{"compound": "amorphous SiO2 with 4.1 OH per nm²", "system": "ZrCl4 adsorbed on a full inhibitor layer of (dimethylamino)trimethylsilane (bound by SiMe3(NMe2) + H* → SiC3H9* + C2H7N; 2.8 per nm²), less one molecule per cell,, 1.45 nm² cell", "method": "transition-state theory on HSE06-D3(BJ)//r2SCAN+rVV10", "remark": "not checked against measurements; one patch of a glass that a learned potential made; the slab has a lower form; with estimated vibrations", "Arrhenius Ea for molecular desorption at 250 °C [eV]": 1.00, "log10(k_des/s⁻¹) for molecular desorption at 150 °C": 5.4, "log10(k_des/s⁻¹) for molecular desorption at 250 °C": 7.7, "log10(k_des/s⁻¹) for molecular desorption at 350 °C": 9.3}
{"compound": "amorphous Al2O3 with 7.2 OH per nm²", "system": "reaction O-[C3H9Si]* + GaCl3 → O-GaCl2* + [C3H9Si]Cl at a full inhibitor layer of (dimethylamino)trimethylsilane (bound by SiMe3(NMe2) + H* → SiC3H9* + C2H7N; 2.7 per nm²), 1.11 nm² cell", "method": "ωB97M-V//r2SCAN+rVV10", "remark": "not checked against measurements; one patch of a glass that a learned potential made; the slab has a lower form", "ETS relative to the separated reactants [eV]": 0.17, "reaction barrier from the adsorbed state [eV]": 1.61, "reaction energy from the separated reactants to the adsorbed products [eV]": -0.11, "reaction energy to the fully separated products, referenced to the separated reactants [eV]": 0.08}
{"compound": "H solute at the (112̄3)[11̄00] STGB in hcp Ru", "system": "interstitial occupancy, solute areal density of 3.63×10¹⁴ cm⁻²", "method": "DFT (r2SCAN)", "remark": "the solute changed the boundary's structure", "minimum H-Ru distance [Å]": 1.86, "q_Bader(H solute) [e]": -0.19, "expansion normal to the boundary relative to the clean boundary [Å]": 0.06}
{"compound": "polar orthorhombic (Pca21) HfO2 with Sc on 6.25% of the cation sites and compensating vacancies on 1.56% of the O sites", "system": "(111) film at +3% biaxial strain, one quasi-random Hf30Sc2O63 cell, single domain, axis 1 the long one and 3 along the polarization as counted from fluorite", "method": "DFT (PBEsol)", "remark": "not checked against measurements; functionals disagree widely", "e33 piezoelectric coefficient [C m⁻²]": -1.95}
{"compound": "zinc-blende SiGe", "space_group": "F-43m", "system": "interstitial F, an ordered alloy, in its lowest form at each charge", "method": "hybrid DFT (HSE06)", "remark": "the same atoms are lower as another defect; not checked against measurements", "V_rel (q = +1, EF = VBM) [Å^3]": 16.2, "relaxation volume for q = +1, EF at the CBM [Å^3]": 13.4, "strain derivative of the defect formation energy, dE_f/dε, for biaxial tension in the (001) plane, q = +1, EF at the VBM [meV/%]": -111, "lowest slope of formation energy vs. tensile strain among defect orientations, uniaxial stress along [110], charge +1, Fermi level at the valence band maximum [meV/%]": -98, "upper limit over orientations of the formation energy vs. tensile strain slope, uniaxial stress along [110], charge +1, Fermi energy at the valence band edge [meV/%]": -9}
{"compound": "CuZrSiP", "space_group": "#129", "system": "geometry optimized at the r²SCAN level", "method": "LAK + Boltzmann transport with a constant relaxation time", "remark": "the same calculation in r2SCAN missed its lab check on Hall coefficients for a constant mean free path; a component's sign depends on the scattering that is assumed; so anisotropic that a polycrystal's value can lie far from the mean", "ordinary RH at 295 K (H ∥ a, low-field limit, negative if electron-like) [×10⁻¹⁰ m³/C]": -8.40, "weak-field ordinary Hall constant at 295 K for a c-axis field (positive if hole-like) [×10⁻¹⁰ m³/C]": 3.56, "direction-averaged ordinary low-field Hall coefficient RH at 295 K (negative for electrons) [×10⁻¹⁰ m³/C]": -4.42}
{"compound": "aqueous ligand substitution [BF₂(OH)(H₂O)] + HF → [BF₃(H₂O)] + H₂O", "method": "LC-ωPBE-D3(BJ)/SMD//B3LYP-D4 with no outer waters", "remark": "not checked against measurements, and ωB97M-V/SMD's mean absolute error on binding constants is 8.1 log units", "logarithm of the equilibrium constant (log_10 K) at 25 °C": 5.3}
{"compound": "bare m-HfO₂(1̄11) surface", "system": "C atom (bonded to 2 H, C and Zn, and to Hf of the surface) of intact adsorbed ZnEt2, coverage 0.76 × 10¹⁴ cm⁻²", "method": "PBEsol ΔSCF on r2SCAN+rVV10 geometries", "remark": "its lab check passed, but had no case like this", "C 1s binding energy (referenced to the vacuum level of the adsorbate-free surface, calibrated to one measured line) [eV]": 288.81}